DFT results

According to DFT-PBE, MnSe (P63/mmc) (+3.6% biaxial strain in the (11-20) plane) (remark: not the ground state) has a net spin moment of 2.06 μB per atom.
At the DFT-PBEsol level, In2Al5As7 (I-4m2) (-3% biaxial strain in the (110) plane) shows a direction-averaged hole mass m<sub>h</sub> (harmonic mean) of 0.182 m₀, a strain energy of 14.16 meV per atom and a mean in-plane stress σ<sub>∥</sub> (positive = tensile) of -3.201 GPa.